Simulation summary

LiZnC₁₂ in P6/mmm (biaxial ε∥ = -0.8%, (112̄0) plane) was studied in PBEsol, where its DOS near EF (about ±0.4 eV) equals 0.134 states/eV per atom.